formula  space group  system  functional  remark  E_m(V_O) for 3D percolation (HSE06) [eV]
rhombohedral LaAlO3  R-3c  ion: O, by: vacancy, directions: 3  HSE06 (on a learned potential's structures, which DFT didn't relax again where its forces were small, with any size correction from that potential's own relaxations, and in HSE06's lattice)  here with no correction for the supercell's size  0.65
rhombohedral BiAlO₃  -  ion: O, by: vacancy, directions: 3  a search for hops corrected in HSE06 (with a learned potential, which alone relaxed some or all structures)  here with no correction for the supercell's size  0.29